{"compound": "V3CrAl5", "space_group": "Imm2", "method": "PET-OMat-S (machine-learned potential)", "remark": "doubtful: the cell and its end members may not have kept one structure", "energy of mixing from V4Al5 and Cr4Al5 in the I4/mmm structure [meV/atom]": 8.542}
{"compound": "orthorhombic V2Cr2Al5", "space_group": "Immm", "method": "DFT (LDA)", "remark": "doubtful: it includes the strain energy of another functional's geometry", "energy of mixing from V4Al5 and Cr4Al5 in the I4/mmm structure [meV/atom]": 12.22}